Computed values

We ran r2SCAN on AuIn3O6 [P-1] and found that its work of adhesion at the interface with Ag(111) calculated with the r2SCAN functional is 0.71 J/m2, its interface energy γ_int with the (111) face of silver from r²SCAN is 0.97 J/m2 and its wetting ratio Wad/2γ with Ag(111) (r²SCAN) is 0.39.
When Ba3Sn2O7 [I4/mmm] is calculated with r2SCAN, the work of adhesion at the interface with Ag(111) calculated with the r2SCAN functional is 0.27 J/m2, the interface energy γ_int with the (111) face of silver from r²SCAN is 1.17 J/m2 and the wetting ratio Wad/2γ with Ag(111) (r²SCAN) is 0.15.